We ran hybrid DFT (HSE06) on Mg incorporated on the Na sublattice (site 1 of 2) in rhombohedral KNa2SbCl6 (space group R3) (1 out of 8) and found that its computed widest gap near the Fermi level is 3.592 eV, its computed gap between filled and empty levels is 0.000 eV, its net spin moment of the cell is 1 μB and its largest spin moment on one atom is 0.131 μB.
We ran hybrid DFT (HSE06) on Si substituting for Sb in Cs4Au2AsSb (space group Amm2) (1 in 4) and found that its computed widest gap near the Fermi level is 0.824 eV, its computed gap between filled and empty levels is 0.824 eV, its net spin moment of the cell is 1 μB and its largest spin moment on one atom is 0.222 μB.